{"formula": "Mo monomer on Co(0001) with a quarter of the first-layer atoms replaced by Pb", "xc": "RPBE", "remark": "the added element's arrangement is assumed", "distance to the nearest Co atom (at the easiest hop's saddle) [Å]": 2.11, "height above the clean surface's outermost atom (at the easiest hop's saddle) [Å]": 0.53, "Bader charge (at the easiest hop's saddle) [e]": 0.28, "magnitude of its Hirshfeld spin moment (at the easiest hop's saddle) [μB]": 1.09}
{"formula": "ferroelectric orthorhombic hafnium oxide", "case": "Au interstitial defect", "xc": "HSE06", "remark": "a lower state may be missing; spin-orbit coupling matters here, and is left out; the carriers may be the host's own; less sure for a partly filled d or f shell; a charge may not be stable; the host's gap may be too narrow; this method missed its lab check", "transition level above valence band (+4/+3) [eV]": 0.16, "transition level below conduction band (+4/+3) [eV]": 5.91}